Calculated properties

RbTaTeO6 [Imma] was studied in HSE06 hybrid DFT, where its calculated smallest direct band-gap energy Eg,dir equals 4.56 eV.
Within HSE06 hybrid DFT, N2 Se1 Zr2 [P-3m1] is found to have a calculated band gap of 1.1 eV.